First-principles data

amorphous InZnO_x (In/Zn = 5/1), In atom (bonded to 5 O and 1 H; to 6 O without the defect; 2.00 Å from the defect) at an O vacancy holding two H (charge +2; as one H on metal and a hydroxyl; the missing O was bonded to 3 In; nearest metals In at 2.0 Å, In at 2.1 Å, In at 2.3 Å, Zn at 3.4 Å and In at 3.6 Å) by LAK on r²SCAN geometries (remark: such values missed their lab check, which had only other elements; a learned potential made the glass) -> ¹¹⁵In quadrupolar coupling constant C_Q 69 MHz
amorphous In-Zn oxide (In:Zn = 2:1), In atom (bonded to 5 O; 4.00 Å from the defect) at an O vacancy (charge 0; the missing O was bonded to 3 In and 1 Zn; nearest metals Zn at 1.8 Å, In at 1.8 Å, In at 2.5 Å, In at 2.7 Å and Zn at 3.8 Å) by HSE06 on r²SCAN geometries (remark: such values missed their lab check, which had only other elements; a learned potential made the glass) -> ¹¹⁵In quadrupolar coupling constant C_Q 400 MHz